{"compound": "α-cristobalite SiO2(101) with a single-silanol density of 4.9 nm⁻²", "system": "band of the O-H stretch of hydrogen-bonded OH bonded to Si (one mode per cell) at the reacting site after the step O-HfI3* + H2S → O-HfI2(SH)* + HI (earlier: HfI4 binds at O-H and loses I as HI), slab model with a cell area of 1.6 nm²", "method": "GGA-PBEsol", "remark": "such values missed their lab check in r2SCAN+rVV10; the product may have lower forms", "harmonic wavenumber [cm-1]": 3193}